Calculated properties

[r2SCAN on HSE06 geometries] monoclinic HfO2 in #14, scandium-lithium pair (Sc_{Hf}–Li_{i}), charge +1, spin 1/2, about C1 symmetry, nucleus: Sc with 7 O at 2.04 to 2.27 Å and 1 Li at 2.43 Å, part of the defect, 2.19 Å from the atom with the most spin (remark: transition-metal guests' couplings missed their lab check): scandium-45 isotropic hyperfine constant = -11.7 MHz, b(⁴⁵Sc) (where A∥ = a + 2b) = 0.43 MHz
[HSE] wurtzite AlN, sulfur-scandium pair (S_{N}–Sc_{Al}), charge 0, spin 1/2, about Cs symmetry, nucleus: Sc with 4 N at 2.05 to 2.46 Å and 1 S at 2.39 Å, part of the defect and with the most spin (remark: transition-metal guests' couplings missed their lab check; the orbital term is left out, and may be large): scandium-45 isotropic hyperfine constant = -69.0 MHz, b(⁴⁵Sc) (where A∥ = a + 2b) = -24.4 MHz
[r2SCAN on HSE06 geometries] monoclinic ZrO2 in #14, scandium-tantalum pair (Sc_{Zr}–Ta_{Zr}), charge +1, spin 1/2, about C1 symmetry, nucleus: Sc with 7 O at 2.06 to 2.27 Å, part of the defect, 2.14 Å from the atom with the most spin (remark: transition-metal guests' couplings missed their lab check): scandium-45 isotropic hyperfine constant = -15.7 MHz, b(⁴⁵Sc) (where A∥ = a + 2b) = 0.37 MHz